crystal & space group & measured & method & remark & formation energy per atom [eV atom⁻¹] \\
\hline
NaLaTe2 & R-3m & - & rev-vdW-DF2 & - & -1.41 \\
CuAuGa$_{2}$S$_{4}$ (copper gold gallium sulfide) & I$\bar{4}$, No. 82 & - & PET-MAD-S 1.6 (machine-learned potential) & - & -0.59 \\
GaB$_{3}$N$_{3}$As & P3m1, No. 156 & - & DFT-PBEsol & - & -0.22 \\
ordered LuSBr$_{0.5}$I$_{0.5}$ & Pmm2, No. 25 & - & rVV10 & - & -2.06 \\
BaSrH$_{3}$Br & C2/m, No. 12 & - & PET-OMat-S (machine-learned potential) & - & -1.01 \\
GeAs$_{2}$STe$_{3}$ & R3m, No. 160 & - & mBEEF & doubtful: it includes the strain energy of another functional's geometry & 0.01 \\
Rb$_{2}$NaRhBr$_{6}$ (rubidium sodium rhodium bromide) & P$\bar{3}$m1, No. 164 & - & PET-MAD-S 1.6 (machine-learned potential) & - & -1.52 \\
AuCu & Pmma & AuCu (phase not stated): formation enthalpy = -4.46 kcal/mol (298.15 K) & MACE-MPA-0 (machine-learned potential) & - & -0.04 \\
Au$_{3}$PSe$_{4}$ & I$\bar{4}$2m, No. 121 & - & optPBE-vdW & - & 0.11 \\
ordered Ga$_{0.6}$Al$_{0.4}$P$_{0.2}$Sb$_{0.8}$ & R3m, No. 160 & - & hybrid DFT (HSE06) & - & -0.26 \\
MnCaCl6 & C2, monoclinic & - & r²SCAN+rVV10 & - & -1.79 \\
VMnAl$_{2}$ intermetallic & F$\bar{4}$3m, No. 216 & - & hybrid DFT (HSE06) & - & 0.14 \\
Ti$_{4}$NbMo$_{3}$C$_{4}$ (titanium niobium molybdenum carbide) & R3m, No. 160 & - & hybrid DFT (HSE06) & - & -0.49 \\
aluminium orthovanadate & Fd$\bar{3}$m, No. 227 & - & hybrid DFT (HSE06) & - & -2.54 \\
HfTiNbIn intermetallic & P4mm, No. 99 & - & r²SCAN+SOC & - & -0.19 \\
LiAg$_{2}$Al$_{3}$Te$_{6}$ (lithium silver aluminum telluride) & P31m, No. 157 & - & vdW-DF3-opt1 & - & -0.34 \\
ordered Ba$_{0.5}$Sr$_{0.5}$SbO$_{2}$Cl & Amm2, No. 38 & - & MACE-MPA-0 (machine-learned potential) & - & -2.25 \\
BaIn$_{4}$Ge$_{2}$Si & P4/mmm, No. 123 & - & DFT-PBEsol & - & -0.11 \\
TaB$_{2}$F$_{8}$ & C2/m, No. 12 & - & DFT (r2SCAN) & doubtful: it includes the strain energy of another functional's geometry & -2.50 \\
AgCdAsS$_{4}$ & I$\bar{4}$, No. 82 & - & AM05 & - & -0.15 \\
Cu$_{2}$InCoSe$_{4}$ (copper indium cobalt selenide) & I$\bar{4}$2m, No. 121 & - & PET-OMat-S (machine-learned potential) & - & -0.28 \\
Pb$_{3}$Ge$_{2}$Si & Imm2, No. 44 & - & DFT-PBEsol & - & 0.28 \\
Cu3In & Pm-3m & - & DFT (r2SCAN) & - & 0.03 \\
ordered In$_{0.8}$Ga$_{0.2}$P$_{0.4}$Sb$_{0.6}$ & R3m, No. 160 & - & TM & doubtful: it includes the strain energy of another functional's geometry & -0.05 \\